First-principles data

At the r2SCAN level, an O vacancy with 2 La in place of Hf and Zr beside it near the interface of orthorhombic Hf0.5Zr0.5O2(100) on amorphous Al2O3 (within non-crystalline Al2O3, 0.0 Å from interface no. 1) (remark: one site in one model; shallow levels aren't counted) shows a stable charge with the Fermi level at the VBM of orthorhombic Hf0.5Zr0.5O2 of 0.00 e and a stable charge with the Fermi level at the CBM of orthorhombic Hf0.5Zr0.5O2 of -2 e.